RuAl2 in I4/mmm, Be substituting for Al, 1 in 18 / PBEsol / substitution energy: 0.8 eV
potassium tin antimonide (KSnSb) in P6$_3$mc, neutral Sb$_{\mathrm{i}}$ center, 24-atom host supercell / r²SCAN / largest shift of a host atom: 1.563 Å
lanthanum platinum boride (LaPt$_3$B) in Pm, neutral B$_{\mathrm{Pt}}$ center (12-fold site), 30-atom supercell, elemental reference states / HSE06 (remark: doubtful: it includes the strain energy of another functional's geometry) / defect formation energy: 3.7 eV
FeCo$_6$Pd intermetallic in P3m1, (11$\bar{2}$0) surface plane, slab thickness = 6.3 Å / r²SCAN / net moment: 1.8 μB per atom
chalcopyrite CdGeAs$_2$, Bi$_{\mathrm{Cd}}$ center, substituted fraction x = 1/8 / WC (remark: doubtful: it includes the strain energy of another functional's geometry) / substitution energy: 1.5 eV
BaLaAu$_2$Sn$_2$ intermetallic in P$\bar{3}$m1 / vdW-DF-C09 (remark: doubtful: it includes the strain energy of another functional's geometry) / energy of formation: -0.8 eV per atom
Ac3 I1 O4 in P4/mmm, neutral O$_{\mathrm{i}}$ center, 32-atom supercell, elemental reference states / SevenNet-0 (machine-learned potential) / defect formation energy: -0.2 eV
Ge1 In4 Se8 Sn1 in R3m, neutral V$_{\mathrm{Se}}$ center (next to 1 Ge, 2 In and 1 Sn), 28-atom host supercell / PBEsol / mean outward shift of the defect site's first shell of neighbours: 0.043 Å / largest shift of a host atom: 0.550 Å
BaVRuO6 in P312 / HSE06 (remark: not the ground state) / calculated band gap: 1.6 eV
TiRuO3 in P21/m / PBEsol (remark: without LO-TO splitting) / top optical phonon: 617 cm⁻¹
C7 Cr8 P1 in C2 / mBEEF / density of states within about 0.4 eV of the Fermi level: 0.570 states/eV per atom
ScIrGa intermetallic in Pnma, Zn$_{\mathrm{Ga}}$ center, substituted fraction x = 1/8 / vdW-DF3-opt1 (remark: doubtful: it includes the strain energy of another functional's geometry) / substitution energy: 0.6 eV
Sc$_6$ZnBi$_2$ intermetallic in P$\bar{6}$2m, (10$\bar{1}$0) surface plane, slab thickness = 13.5 Å / r2SCAN+D3(BJ)-ATM+SOC (remark: doubtful: it includes the strain energy of another functional's geometry) / surface energy: 1.2 J/m²
cobalt nickel boride (Co$_5$Ni$_3$B$_4$) in Amm2 / r²SCAN / net moment: 0.6 μB per atom
barium silver oxide (Ba$_2$AgO$_4$) in I4/mmm, (001) surface plane, slab thickness = 19.3 Å / HSE06 / work function: 3.7 eV
ruthenium boride (RuB) in I4$_1$md, (110) surface plane, slab thickness = 9.0 Å / rev-vdW-DF2 (remark: doubtful: it includes the strain energy of another functional's geometry) / surface energy: 3.1 J/m²
Ba3Pd3Cu, (001) film, about 15 Å thick (on the ordered crystal's own axes), with Pt for the outermost Pd / PBEsol / density of states within about 0.2 eV of the Fermi level: 0.316 states/eV per atom
As1 Hg7 Te7 Zn1 in Cm, middle dopant–dopant configuration / PBEsol (remark: doubtful: the reference from which the result counts may be unsound) / interaction energy of the pair (negative for attraction): 0.134 eV
S7 Se1 Sn2 Zr2 in Pm / HSE06+D3 / lattice constant a: 6.100 Å / lattice constant b: 7.319 Å / lattice constant c: 6.440 Å / density: 4.179 g/cm³ / mean distance to the nearest neighbour: 2.548 Å / β of the conventional cell: 91.74 °
Cd2 Se1 Te3 Zn2 in Pm, neutral Cd$_{\mathrm{Zn}}$ center (next to 1 Se and 3 Te), 32-atom supercell, elemental reference states / BEEF-vdW (remark: doubtful: it includes the strain energy of another functional's geometry) / defect formation energy: 0.3 eV
rock-salt ScSe, (110) surface plane, slab thickness = 9.5 Å / BEEF-vdW / density of states within about 0.2 eV of the Fermi level: 0.838 states/eV per atom
TiPdGe in P-6m2, (11-20) surface, 6.4 Å film / r²SCAN / work function: 4.4 eV
MgSc$_4$AgZn$_2$ intermetallic in R$\bar{3}$m, (11$\bar{2}$0) surface plane, slab thickness = 11.9 Å / optB88-vdW / work function: 4.0 eV
Mg4Pd6SnPb in C2/m / HSE06 / density of states within about 0.4 eV of the Fermi level: 0.294 states/eV per atom / energy of mixing from Mg2Pd3Sn and Mg2Pd3Pb in the P-3m1 structure: -0.380 meV/atom